The (100) surface of GaAl4P5 (space group I-4m2) (5.8 Å film) was studied in PBE, where its computed E$_{gap}$ equals 0.5 eV.
trigonal AlGa$_3$As$_3$Sb(11-20) surface (space group P3m1) (d$_{slab}$ = 8.3 Å) was studied in PBE+D4, where its computed E$_{gap}$ equals 1.2 eV.